First-principles data

formula & space group & case & method & calculated VBM–CBM gap [eV] \\
\hline
BiAs3Se6 & P21/m & - & HISS & 1.23 \\
rhombohedral La2SbSe & No. 166 & (11-20) surface plane, film thickness 8.9 Å & HSEsol & 0.00 \\
rhombohedral Sr-Rh-Zn-In compound SrRhZnIn & No. 160 & (11-20) surface plane, film thickness 8.8 Å & r2SCAN+D3(BJ) & 0.00 \\
Cd6NiPtAu4 & I4/mmm & - & MS0 & 0.00 \\